With ωB97M-V//ωB97X-D3(BJ), we obtain for the gas-phase dissociation GaCl(NMe3)⁺ → GaCl⁺ + NMe3 (remark: not checked against measurements) a 0 K dissociation energy of 2.76 eV. With ωB97M-V//ωB97X-D3(BJ), we obtain for the gas-phase reaction IrF⁻ → Ir⁻ + F (remark: not checked against measurements; unsure, as CCSD(T) disagrees; includes a large, rough spin-orbit shift) a 0 K dissociation energy of 4.39 eV. Calculations on the gas-phase dissociation GeH3(OtBu)⁺ → GeH3⁺ + OtBu with ωB97M-V//ωB97X-D3(BJ) (remark: not checked against measurements) yield a 0 K dissociation energy of 2.55 eV. Calculations on the gas-phase dissociation GaH3⁺ (in loosely held pieces) → GaH2⁺ + H with ωB97M-V//ωB97X-D3(BJ) (remark: not checked against measurements) yield a 0 K dissociation energy of 0.12 eV. With ωB97M-V//ωB97X-D3(BJ), we obtain for the gas-phase dissociation iPr⁻ → CH3CH + CH3⁻ (parent molecule: isopropyl radical) (remark: not checked against measurements; a ground state's spin is unsure; more diffuse functions might bind the anion more; the ion is at best metastable) a 0 K dissociation energy of 3.88 eV. With ωB97M-V//ωB97X-D3(BJ), we obtain for the gas-phase dissociation Zr(OEt)4⁻ → Zr(OEt)3 + OEt⁻ (remark: not checked against measurements; the ion is at best metastable) a 0 K dissociation energy of 2.78 eV. With ωB97M-V//ωB97X-D3(BJ), we obtain for formation of the OH⁻ fragment ion from gas-phase SnF(OH)₃⁻ by neutral loss of SnF(OH)₂ (remark: not checked against measurements) a 0 K dissociation energy of 3.37 eV. Calculations on the splitting of a free, rearranged CF₂I₂⁺ ion into neutral CFI₂ and a singly charged fluorine cation with ωB97M-V//ωB97X-D3(BJ) (remark: not checked against measurements) yield a 0 K dissociation energy of 12.68 eV. With ωB97M-V//ωB97X-D3(BJ), we obtain for the unimolecular decomposition TaCl₄⁻ → Cl⁻ + TaCl₃ in vacuum (remark: not checked against measurements; a ground state's spin is unsure; spin-contaminated) a 0 K dissociation energy of 2.61 eV. With ωB97M-V//ωB97X-D3(BJ), we obtain for the gas-phase dissociation nBuOH⁺ (rearranged) → nPr⁺ (rearranged) + CH2OH (parent molecule: 1-butanol) (remark: not checked against measurements) a 0 K dissociation energy of 1.29 eV. With ωB97M-V//ωB97X-D3(BJ), we obtain for the gas-phase dissociation Si(OEt)⁻ → Si⁻ + OEt (remark: not checked against measurements; a structure keeps a stray imaginary mode) a 0 K dissociation energy of 3.59 eV. With ωB97M-V//ωB97X-D3(BJ), we obtain for the gas-phase dissociation Ru(CO)3(tBu-dad)⁺ → Ru(CO)3 + tBu-dad⁺ (tBu-dad: 1,4-di-tert-butyl-1,4-diazabutadiene) (remark: not checked against measurements) a 0 K dissociation energy of 4.93 eV. With ωB97M-V//ωB97X-D3(BJ), we obtain for the gas-phase dissociation InMe3(NMe3)⁻ (in loosely held pieces) → InMe2(NMe3) + CH3⁻ (remark: not checked against measurements; the ion is at best metastable; a dipole-bound anion wouldn't show in this basis) a 0 K dissociation energy of 2.36 eV. Calculations on the unimolecular decomposition GeCl(NH₂)₃⁻ → Cl⁻ + Ge(NH₂)₃ in vacuum with ωB97M-V//ωB97X-D3(BJ) (remark: not checked against measurements) yield a 0 K dissociation energy of 0.77 eV. Calculations on the gas-phase dissociation MoCp(CO)⁻ → Mo(CO) + Cp⁻ with ωB97M-V//ωB97X-D3(BJ) (remark: not checked against measurements; a ground state's spin is unsure) yield a 0 K dissociation energy of 3.12 eV. With ωB97M-V//ωB97X-D3(BJ), we obtain for the gas-phase dissociation WF5(OtBu)⁻ → WF5⁻ + OtBu (remark: not checked against measurements) a 0 K dissociation energy of 4.08 eV. With ωB97M-V//ωB97X-D3(BJ), we obtain for the unimolecular decomposition InH(OH)⁻ → H⁻ + In(OH) in vacuum (remark: not checked against measurements) a 0 K dissociation energy of 1.86 eV. With ωB97M-V//ωB97X-D3(BJ), we obtain for the gas-phase dissociation GaH(OMe)⁺ → Ga(OMe)⁺ + H (remark: not checked against measurements) a 0 K dissociation energy of 2.84 eV. Calculations on the gas-phase dissociation Ta(NtBu)Br3⁺ → TaBr3 + NtBu⁺ (rearranged) with ωB97M-V//ωB97X-D3(BJ) (remark: not checked against measurements; a ground state's spin is unsure) yield a 0 K dissociation energy of 3.24 eV. With ωB97M-V//ωB97X-D3(BJ), we obtain for the gas-phase dissociation SiCpCl3⁻ → SiCpCl2 + Cl⁻ (remark: not checked against measurements) a 0 K dissociation energy of 1.64 eV. With ωB97M-V//ωB97X-D3(BJ), we obtain for SO₂Br₂⁻(g) → SO₂Br⁻(g) + Br(g) (remark: not checked against measurements) a 0 K dissociation energy of 0.72 eV. With ωB97M-V//ωB97X-D3(BJ), we obtain for the gas-phase dissociation Se(tBu)Cl⁺ → SeCl⁺ + tBu (remark: not checked against measurements) a 0 K dissociation energy of 3.45 eV. With ωB97M-V//ωB97X-D3(BJ), we obtain for the gas-phase reaction Si(NSi₂H₆)⁻ → Si + NSi₂H₆⁻ (remark: not checked against measurements) a 0 K dissociation energy of 2.35 eV. With ωB97M-V//ωB97X-D3(BJ), we obtain for the unimolecular decomposition Ti(O)H⁻ → H⁻ + TiO in vacuum (remark: not checked against measurements) a 0 K dissociation energy of 2.95 eV. Calculations on the reaction SiH₂I⁺(g) → SiH₂(g) + I⁺(g) with ωB97M-V//ωB97X-D3(BJ) (remark: not checked against measurements) yield a 0 K dissociation energy of 4.85 eV. With ωB97M-V//ωB97X-D3(BJ), we obtain for the gas-phase dissociation MoCl5(NMe3)⁺ (in loosely held pieces) → MoCl4(NMe3)⁺ + Cl (remark: not checked against measurements) a 0 K dissociation energy of 1.54 eV. With ωB97M-V//ωB97X-D3(BJ), we obtain for the reaction RhF₂⁺(g) → RhF(g) + F⁺(g) (remark: not checked against measurements) a 0 K dissociation energy of 10.96 eV. With ωB97M-V//ωB97X-D3(BJ), we obtain for RuS₃⁻(g) → RuS₂⁻(g) + S(g) (remark: not checked against measurements; unsure, as CCSD(T) disagrees; the double hybrid and the other functionals disagree; a ground state's spin is unsure) a 0 K dissociation energy of 4.09 eV. With ωB97M-V//ωB97X-D3(BJ), we obtain for the reaction HfF₂(NH₂)⁺(g) → HfF(NH₂)(g) + F⁺(g) (remark: not checked against measurements; the spin-orbit correction may lower a closed shell slightly too much) a 0 K dissociation energy of 16.93 eV. With ωB97M-V//ωB97X-D3(BJ), we obtain for bond scission of MgBr⁺ in vacuum leading to separated Mg⁺ and Br (remark: not checked against measurements) a 0 K dissociation energy of 2.55 eV. With ωB97M-V//ωB97X-D3(BJ), we obtain for MoClBr₄⁻(g) → MoClBr₃⁻(g) + Br(g) (remark: not checked against measurements; unsure, as CCSD(T) disagrees) a 0 K dissociation energy of 2.38 eV. Calculations on the reaction CHF₂Br⁺(g) → CF₂Br⁺(g) + H(g) with ωB97M-V//ωB97X-D3(BJ) (remark: not checked against measurements) yield a 0 K dissociation energy of 1.65 eV.